First-principles data

Within r²SCAN, Ga1 Ge3 Zr5 (#193) is found to have a volume per atom of 19.0 Å^3/atom.

Within PBE, Pt1 Yb2 (#205) is found to have a heat of formation of -0.77 eV/atom.